Calculated properties

[r2SCAN-D4/SMD//B3LYP-D4] wet-chemical Si-H bond oxidation by aqueous H2SO5 in a Si(GeH3)3-H cluster representing SiGe, extra explicit H2O: 3, etchant: 1 M and preassociated, oxidation: single-step (remark: this method missed its lab check): Gibbs free energy of association of the separated reactants into the reactant complex at 25 °C = 31.4 kJ/mol, Gibbs energy barrier at 25 °C measured from the free reactants (Si-H and O-O bond scission, Si-O and H-O bond formation, transfer of 2 H) = 72.8 kJ/mol, Gibbs free energy of the product complex relative to the separated reactants at 25 °C = -385.0 kJ/mol
[r2SCAN on r2SCAN+rVV10 geometries] a free-standing (-111) film of 6 cation layers cut from monoclinic (P21/c) ZrO2, bare, doped with 1 Nb for Zr and 1 N for O per 44 Å² cell, dopants in the middle layers (remark: not checked against measurements): Nb doping energy relative to monoclinic NbON as reactant and monoclinic ZrO2 as product = 0.532 eV per Nb, size of the change in the vacuum-level discontinuity caused by doping = 0.06 eV
[HSE06 on r2SCAN geometries] amorphous oxide of In and Ga in the atomic ratio 2:1, O atom (bonded to 2 In and 1 Ga; to 3 In without the defect; 3.18 Å from the defect) at interstitial H (charge -1; as a hydroxyl; nearest metals In at 2.8 Å, In at 2.8 Å, In at 3.0 Å, In at 3.0 Å and In at 3.2 Å) (remark: such values missed their lab check; a learned potential made the glass; metals trap two of the electrons, and in HSE06 such forms are almost never as stable as charge +1; includes a lasting rearrangement of the glass): NQCC C_Q for ¹⁷O = 3.87 MHz
[DD-r2SCAN] 4H-SiC, defect pair of a Si antisite on the C site and Ti on the Si site, minimum-energy configuration at every charge state (remark: not checked against measurements): relaxation volume in charge state 0 = 18.8 Å³, rate of change of formation energy with (001) in-plane biaxial tensile strain at charge 0 = -652 meV/%, slope of defect formation energy vs. axial tensile strain, uniaxial stress in the [100] direction, q = 0 = -260 meV/%
[r2SCAN + harmonic transition-state theory] additional S atom in a-Ta4N5, without quantum tunnelling, averaged across cells (remark: not checked against measurements; a most stable site has a host atom moved to another place, and a lower one may have been missed; a site's energy may be too low, if the glass itself settled; mostly host atoms move at a saddle, so the prefactor is poor; leaves out a cell with no converged saddle; for H in metallic glasses such barriers are mostly above the measured ones; a learned potential made the glass; may be off by several orders of magnitude): common logarithm of the diffusion coefficient D (m² s⁻¹) at 25 °C = -81.8, common logarithm of the diffusion coefficient D (m² s⁻¹) at 100 °C = -66.7, common logarithm of the diffusion coefficient D (m² s⁻¹) at 400 °C = -40.0
[DD-PBE0 on HSE06 geometries] wurtzite GaN, Os on the Ga site, charge 0, spin 1/2, about Cs symmetry, nucleus: Ga with 4 N at 1.92 to 1.95 Å, 3.36 Å from the atom with the most spin, mean of 2 alike (remark: the isotropic part lacks core polarization): ⁶⁹Ga isotropic hyperfine coupling = 122 MHz, ⁶⁹Ga anisotropic hyperfine parameter b (A∥ = a + 2b) = 5.03 MHz
[rev-vdW-DF2] atomic I adsorbed on Si-terminated Mo3Si(110) precovered with 6.7 I per nm², 1.35 nm² cell (remark: this method missed its lab check on clean surfaces): adsorption energy ΔE_ads (exothermic negative) = -1.56 eV, shift in adsorption energy vs. the clean surface (positive if weaker) = 1.00 eV
[HSE06 ΔSCF on r2SCAN+rVV10 geometries] hydroxylated β-Ga2O3(010) surface with 5.8 terminal and 5.8 bridging OH groups per nm², surface O atom (bonded to 2 H and Ga; donating an H bond to O; 0.2 Å below the adsorbate-free surface's top heavy atom) beside reacted HCOOH (split into CHO2 (on Ga) and H (on O)), adsorbed at an areal density of 0.73/nm² (remark: its lab check passed, but had no case like this; other products may be lower): O 1s core ionization energy (relative to the vacuum level of the surface with no adsorbate, calibrated using one experimental peak) = 538.55 eV, XPS chemical shift of O 1s from the substrate component = 2.80 eV